First-principles data

CHGNet 0.3.0 (machine-learned potential) run on As₂NiV in Pmn2₁, uniaxial strain ∥ [100]: +0.8% (remark: doubtful: it relaxed to a cell whose proportions differ from the given one's by over 8%) finished: V/N = 15 Å³ per atom
PBE run on Ti4Si3Ge in P2/m, +0.75% uniaxial strain along [100] finished: V/N = 15 Å³ per atom
PET-OMat-S (machine-learned potential) run on CoAgAl2 in P4/mmm, at 6 GPa finished: V/N = 13 Å³ per atom
r2SCAN+D3(BJ) run on TiSn3Se8 in C2/m, -1% biaxial strain in the (100) plane finished: V/N = 25 Å³ per atom
PET-OMAD-S (machine-learned potential) run on NbP in P-6m2 finished: V/N = 16 Å³ per atom
PBE+D3(BJ) run on Mo₃S₅TaTe₃ in Pm, under biaxial strain of -3.6% in the (001) plane finished: V/N = 19 Å³ per atom
PET-OMat-S (machine-learned potential) run on Al5PSb4 in R3m finished: V/N = 28 Å³ per atom
RPBE run on SnTe₂Zn in R3̄m, P = 4 GPa finished: V/N = 27 Å³ per atom
MACE-MPA-0 (machine-learned potential) run on NbO₅Ta in Pmn2₁, uniaxial strain ∥ [010]: -1% finished: V/N = 14 Å³ per atom
PET-OMat-S (machine-learned potential) run on Au2InSn in P4mm, at 4 GPa finished: V/N = 22 Å³ per atom
PET-MAD-S 1.6 (machine-learned potential) run on YAg4In in F-43m, -1.5% biaxial strain in the (001) plane finished: V/N = 20 Å³ per atom
MACE-MPA-0 (machine-learned potential) run on As₂MgSn in R3m, uniaxial strain ∥ [0001]: -4.5% finished: V/N = 28 Å³ per atom